Simulation summary

- Si(nPr)Cl3 adsorbed on W(110), with half a layer of O in threefold hollows (2×1), coverage 0.88 per nm², intact: r2SCAN+rVV10 (remark: at best metastable, as a reacted form is lower in r2SCAN+rVV10) shortest bond length between an Cl atom of the adsorbate and an W atom of the surface 3.32 Å, largest change in d(Si–Cl) from the free to the adsorbed molecule 0.022 Å